Computed values

formula; symmetry; system; method; remark; result; experiment
Ba3Ac; P63/mmc; neutral Ac vacancy, 24-atom cell; r²SCAN+D3(BJ); -; DOS near EF (about ±0.4 eV) 1.665 states/eV per atom; -
W2TaTi; Pmmm, #47; hafnium-for-tantalum substitution, on 1 of 8 sublattice sites; PBE; -; DOS near EF (about ±0.4 eV) 1.058 states/eV per atom; -
AlFeLuO4; Cm, #8; -; r²SCAN; doubtful; "DOS near EF (about ±0.4 eV) 0.255 states/eV per atom; spin polarization near EF -99.41 %"; -
Co2CuS4; Fd-3m, #227; -; r²SCAN; -; DOS near EF (about ±0.4 eV) 0.462 states/eV per atom; -
rock-salt LuS; Fm-3m; -; PBE+D3(BJ); -; "DOS near EF (about ±0.4 eV) 0.375 states/eV per atom; VRH shear modulus G 51.11 GPa; isotropic Young's modulus in the Voigt–Reuss–Hill (VRH) scheme 133.3 GPa; C11 300.4 GPa; C12 19.83 GPa; C44 21.86 GPa"; -
WTaSSe3; P3m1, #156; neutral sulfur-on-tungsten antisite, 24-atom supercell; LDA; -; DOS near EF (about ±0.4 eV) 0.553 states/eV per atom; -
Ag; -; -; LDA; -; "DOS near EF (about ±0.4 eV) 0.290 states/eV per atom; orientationally averaged unscreened plasma frequency 9.482 eV; directionally averaged resistivity–mean free path product 8.147 10⁻¹⁶ Ω m²"; plasma energy = 9.2 eV (Drude fit with constant interband permittivity)
Cu5Zr; F-43m, #216; neutral nitrogen in an interstitial position, 24-atom supercell; PBE; -; DOS near EF (about ±0.4 eV) 0.404 states/eV per atom; -